{"compound": "the gas-phase reaction InMe2(OiPr) + H2O → InMe(OH)(OiPr) + CH4", "method": "transition-state theory on r2SCAN-D4//PBE0-D3(BJ)", "remark": "not checked against measurements; the barrier from the reactants' complex may be much higher", "log10 of the pseudo-first-order rate constant in s⁻¹ at 100 Pa of co-reactant and 200 °C": -2.5, "log10 of the pseudo-first-order rate constant in s⁻¹ at 100 Pa of co-reactant and 300 °C": -1.7, "log10 of the pseudo-first-order rate constant in s⁻¹ at 100 Pa of co-reactant and 400 °C": -1.1}
{"compound": "free pair of neutral nitrogen and tantalum atoms", "system": "in the lowest electronic state located", "method": "scalar-relativistic r2SCAN", "ε_HOMO(R = 0.2 Å) [eV]": -6.20, "ε_HOMO(R = 0.25 Å) [eV]": -6.41, "ε_HOMO(R = 0.3 Å) [eV]": -5.38, "ε_HOMO(R = 0.35 Å) [eV]": -4.02, "ε_HOMO(R = 0.4 Å) [eV]": -3.09, "ε_HOMO(R = 0.45 Å) [eV]": -2.60}
{"compound": "O interstitial in amorphous In-Ga-O (In:Ga = 1:5)", "system": "at a site where it rests at charge 0 as a peroxide ion, with O bonded to Ga at 1.88 Å, In at 2.13 Å, and O bonded to Ga at 1.86 Å", "method": "HSE06 hybrid DFT", "remark": "a learned potential made the glass; not checked against measurements, and a related check on crystals missed; a single hole may be bound too weakly; one site in one model; includes a lasting rearrangement of the glass", "double acceptor level (2−/−) below Ec [eV]": 1.71, "double acceptor level (2−/−) above Ev [eV]": 1.42}
{"compound": "the gas-phase dissociative ionization e⁻ + Si(NH2)(OMe) → Si(OMe)⁺ + NH2 + 2 e⁻", "method": "CCSD(T)//ωB97X-D3(BJ)", "remark": "not checked against measurements", "thermodynamic threshold energy at 0 K [eV]": 10.65}
{"compound": "polar orthorhombic (Pca21) HfO2 with Ce on 37.5% of the cation sites", "system": "stress-free, one quasi-random Hf20Ce12O64 cell, uniform polarization reversal with oxygen crossing the cation planes, through Pbcm", "method": "r2SCAN+rVV10", "remark": "not checked against measurements; the polar phase is strongly distorted", "ferroelectric switching barrier [meV per formula unit]": 148.3, "energy of the polarization-reversed state with respect to the starting state, for a fixed dopant arrangement [meV per formula unit]": -1.6, "Psp (half the switching charge along c) [μC/cm2]": 84.6}
{"compound": "free pair of neutral rhenium and mercury atoms", "system": "lowest-lying state found, measured from the free-atom dissociation limit", "method": "scalar-relativistic MP2", "remark": "not checked against measurements", "two-body interaction energy at 0.45 Å separation [eV]": 7881.1, "two-body interaction energy at 0.5 Å separation [eV]": 5492.7, "two-body interaction energy at 1 Å separation [eV]": 336.5, "two-body interaction energy at 1.1 Å separation [eV]": 212.8}
{"compound": "an isolated pair of neutral Fe and Ba atoms", "system": "lowest electronic state found, spin-unrestricted", "method": "scalar-relativistic r2SCAN", "N↑ − N↓ at 0.9 Å separation": 0.00, "N↑ − N↓ at 1 Å separation": 0.00, "N↑ − N↓ at 1.1 Å separation": 0.00, "N↑ − N↓ at 1.2 Å separation": 0.00, "N↑ − N↓ at 1.3 Å separation": 0.00, "N↑ − N↓ at 1.4 Å separation": 0.00}
{"compound": "3C-silicon carbide", "space_group": "No. 216", "system": "Se_C", "method": "r2SCAN meta-GGA", "unpaired electron count at charge +2": 0.0, "unpaired electron count at charge +1": 1, "m_loc(Se), q = +1, PAW-sphere projection [μ_B]": 0.01}
{"compound": "reaction Co(acac)3(g) + 15/2 H2(g) → Co(s) + 6 CO(g) + 9 CH4(g)", "system": "acac: acetylacetonate", "method": "RPBE//rev-vdW-DF2", "remark": "this method missed its lab check, putting depositions too far uphill", "ΔE_rxn (electronic) [eV]": -2.83, "ΔrG at 200 °C, pi = 1 bar for every gas [eV]": -8.01, "ΔrG at 300 °C, pi = 1 bar for every gas [eV]": -9.15, "ΔrG at 400 °C, pi = 1 bar for every gas [eV]": -10.25}
{"compound": "F-43m SiGe containing 3.7×10²⁰ cm⁻³ of In_Ge defects (1.56% of Ge sites)", "system": "chemically ordered alloy, periodic neutral impurities, r2SCAN lattice of the undoped host, spin-orbit coupling neglected", "method": "TASK on r2SCAN geometries", "remark": "not checked against measurements", "depth of the Fermi level below the VBM (pristine host, same hole density, compensating jellium) [eV]": 0.213}
{"compound": "gaseous Zn(NCO)", "system": "name: (isocyanato)zinc", "method": "r2SCAN-D4//ωB97X-D3(BJ)", "remark": "not checked against measurements", "vertical ionization potential [eV]": 9.30, "ionization energy (adiabatic) [eV]": 9.03, "vertical electron affinity EA_v [eV]": 1.92, "EA (adiabatic) [eV]": 2.14, "vertical detachment energy (VDE) of the anion [eV]": 2.66}
{"compound": "Al4Ca", "space_group": "I4/mmm", "system": "interstitial N", "method": "LAK + defect scattering theory", "remark": "not checked against measurements", "Tr(Δρ0)/(3c) (c → 0) [μΩ cm per at.%]": 33.8}
{"compound": "glassy Si2N2O", "system": "one H2O molecule, in the ring of 7 Si, 6 N and 1 O forming one cell's limiting constriction, whose centre lies 0.96 Å from the nearest atom of the undistorted network, shortest contact 1.38 Å for H···O", "method": "rev-vdW-DF2 on r2SCAN+rVV10 geometries", "remark": "not checked against measurements; a learned potential made the glass; for the intact gas, which may also react with the glass", "activation energy of permeability (peak of the lowest-barrier path across the glass, gas-phase reference) [eV]": 2.69, "ETS − E_min for diffusion (TS: highest point of the easiest path through the glass, min: lowest-energy site) [eV]": 3.08}
{"compound": "cyclo[BBB] adsorbed on Ir(211)", "method": "r2SCAN+rVV10//rev-vdW-DF2", "remark": "the same calculation in rev-vdW-DF2 missed its lab check; some starts fell apart, so it may be short-lived", "E_form using BH3 gas and H2 gas as references [eV]": -4.17}
{"compound": "gas-phase ion-pair formation e⁻ + GaH3(NMe3) → GaH3⁻ + NMe3⁺ + e⁻", "method": "CCSD(T)//ωB97X-D3(BJ)", "remark": "not checked against measurements", "thermodynamic threshold energy at 0 K [eV]": 8.68}
{"compound": "In-Ga-O in the amorphous phase (In:Ga at. ratio 3:1)", "system": "H atom (neighbours In at 1.77 Å (which has 4 O), In at 2.05 Å (5 O); nearest O at 2.62 and 2.76 Å) at interstitial H (charge -1; as H on metal; nearest metals In at 1.8 Å, In at 2.0 Å, Ga at 3.3 Å, Ga at 3.4 Å and Ga at 3.5 Å)", "method": "r2SCAN meta-GGA", "remark": "such values missed their lab check, which had only other elements; a learned potential made the glass; usually not the lowest form at this charge; includes a lasting rearrangement of the glass", "²H QCC (C_Q) [MHz]": 0.055, "EFG tensor asymmetry": 0.44}